Relaxed structures from a DFT study of Li on Mg's site next to Na on Mg's site in MgO (Fm-3m)

They can include metastable forms, forms that only their symmetry keeps from distorting, and reference structures, such as a clean host or a free molecule. Many lattices were held, and may come from another functional. Learned potentials proposed many of the starting structures, and made any amorphous part.

A supercell with the defect (1 Li, 78 Mg, 1 Na and 80 O atoms, net moment 2 μB), relaxed in HSE06:
160
Lattice="4.2038 8.4076 -8.4076 8.4076 8.4076 4.2038 8.4076 -8.4076 4.2038" pbc="T T T"
Na 4.204 6.296 -6.297
O 6.403 6.318 -6.32
Mg 6.343 8.4 -6.319
O 8.412 12.613 -6.3
O 8.412 2.098 -4.202
Mg 10.531 2.093 -4.206
Mg 4.203 4.213 -4.214
O 6.307 4.203 -4.204
Mg 8.409 4.204 -4.209
O 10.506 4.212 -4.205
Mg 6.292 6.299 -4.218
O 8.414 6.307 -4.196
Mg 10.507 6.305 -4.204
O 12.608 6.309 -4.204
O 6.294 8.402 -4.208
Mg 8.409 8.4 -4.205
O 10.509 8.403 -4.205
Mg 12.611 8.396 -4.201
O 8.405 10.507 -4.209
Mg 10.501 10.495 -4.198
O 10.521 12.614 -4.199
O 4.203 6.305 -4.084
Mg 12.614 12.495 -4.145
Mg 12.61 2.189 -2.167
Mg 6.301 0.006 -2.1
O 8.39 0.016 -2.098
Mg 10.47 -0.006 -2.113
O 2.1 2.102 -2.1
Mg 4.199 2.102 -2.098
O 6.306 2.106 -2.097
Mg 8.403 2.108 -2.108
O 10.503 2.111 -2.105
O 14.716 2.109 -2.108
O 4.205 4.189 -2.084
Mg 6.301 4.206 -2.104
O 8.406 4.203 -2.102
Mg 10.499 4.213 -2.111
O 12.608 4.224 -2.098
Mg 14.722 4.211 -2.106
O 6.314 6.305 -2.088
Mg 8.403 6.306 -2.109
O 10.509 6.307 -2.101
Mg 12.611 6.311 -2.103
O 14.712 6.307 -2.102
Mg 6.311 8.402 -2.091
O 8.403 8.409 -2.108
Mg 10.506 8.406 -2.102
O 12.612 8.399 -2.099
Mg 14.716 8.405 -2.096
O 16.824 8.406 -2.094
Mg 8.407 10.513 -2.106
O 10.498 10.495 -2.106
Mg 12.612 10.477 -2.08
O 14.726 10.493 -2.1
Mg 16.82 10.508 -2.094
O 12.613 12.49 -2.103
Mg 10.523 12.623 -2.098
Mg 14.702 12.622 -2.096
O 12.61 0.16 -2.013
Mg 6.308 -2.106 -0.002
O 8.398 -2.1 0.002
Mg 10.521 -2.108 -0.014
O 2.088 -0.017 0.017
Mg 4.215 0.001 0.001
O 6.309 0.004 0.002
Mg 8.404 -0.007 -0.001
O 10.516 -0.003 -0.001
Mg 2.079 2.093 -0.002
O 4.202 2.097 0.006
Mg 6.306 2.106 0.003
O 8.411 2.113 0.014
Mg 10.507 2.094 -0.011
O 12.608 2.051 -0.045
Mg 14.714 2.09 -0.015
Mg 4.202 4.196 0.005
O 6.315 4.204 0.012
Mg 8.408 4.209 -0.016
O 10.51 4.2 0.003
Mg 12.609 4.22 -0.006
O 14.7 4.195 -0.005
Mg 16.81 4.201 0.004
Mg 6.302 6.309 -0.003
O 8.412 6.302 -0.017
Mg 10.517 6.313 -0.007
O 12.612 6.306 0.001
Mg 14.71 6.307 -0.002
O 16.797 6.303 -0.011
Mg 18.88 6.319 0.009
Mg 8.41 8.427 -0.017
O 10.512 8.407 -0.007
Mg 12.606 8.408 0.01
O 14.709 8.406 0.004
Mg 16.804 8.41 0.001
O 18.932 8.392 0.019
Mg 10.511 10.51 -0.002
O 12.611 10.495 0.016
Mg 14.709 10.511 0
O 10.51 12.612 -0.002
Mg 12.609 -0.061 0.112
Mg 8.411 6.369 2.018
O 8.41 8.424 2.039
Mg 6.308 -4.208 2.102
O 8.407 -4.195 2.089
Mg 10.511 -4.203 2.102
Mg 4.223 -2.107 2.105
O 6.307 -2.101 2.1
Mg 8.408 -2.105 2.094
O 10.498 -2.101 2.115
Mg 12.609 -2.123 2.132
O 4.222 0.013 2.103
Mg 6.309 -0.001 2.102
O 8.409 -0.003 2.098
Mg 10.502 -0.011 2.116
O 12.608 0.01 2.136
Mg 4.208 2.106 2.099
O 6.318 2.111 2.107
Mg 8.41 2.081 2.105
O 10.51 2.103 2.1
Mg 12.61 2.096 2.125
O 14.701 2.096 2.091
Mg 6.306 4.217 2.114
Mg 10.512 4.213 2.11
O 12.608 4.188 2.089
Mg 14.711 4.196 2.099
O 16.803 4.195 2.094
O 6.306 6.311 2.098
O 10.517 6.308 2.094
Mg 12.614 6.31 2.099
O 14.708 6.303 2.097
Mg 16.796 6.302 2.103
O 18.819 6.32 2.088
Mg 10.487 8.412 2.114
O 12.607 8.407 2.111
O 8.412 4.244 2.151
O 8.409 6.219 4.046
O 8.407 -6.24 4.188
Mg 8.407 -4.185 4.184
O 10.513 -4.197 4.208
Mg 10.508 -2.104 4.206
O 12.612 -2.105 4.213
O 10.512 -0.005 4.21
Mg 12.618 -0.002 4.219
O 14.712 0.002 4.201
O 8.411 2.065 4.193
Mg 10.52 2.087 4.216
O 12.611 2.103 4.208
Mg 14.716 2.1 4.207
O 16.813 2.112 4.191
O 10.503 4.203 4.206
Mg 12.617 4.2 4.213
O 14.71 4.2 4.199
Mg 16.816 4.206 4.197
Mg 10.549 6.317 4.211
O 12.629 6.301 4.189
Mg 12.612 -2.098 6.305
Mg 14.739 0.003 6.32
O 14.715 2.1 6.307
Mg 16.817 2.106 6.302
O 12.62 4.194 6.305
Li 16.816 0.218 8.195
